Calculated properties

* self-diffusion in pure bulk ruthenium: r2SCAN+rVV10 (remark: the same calculation in r2SCAN missed its lab check) migration barrier of the Ru vacancy 2.44 eV, migration barrier of the Ru self-interstitial 0.17 eV